DFT results

compound, system, theory, remark, isotropic ²⁹Si hyperfine coupling a [MHz], axial ²⁹Si hyperfine coupling b (A∥ = a + 2b) [MHz]
silicon-I, "interstitial vanadium, charge +1, spin 2, about D2d symmetry, nucleus: Si with 4 Si at 2.35 to 2.41 Å and 1 V at 2.74 Å, 2.74 Å from the atom with the most spin, mean of 4 alike", DD-PBE0 on HSE06 geometries, the ground state is unsure; the isotropic part lacks core polarization, 4.21, -2.29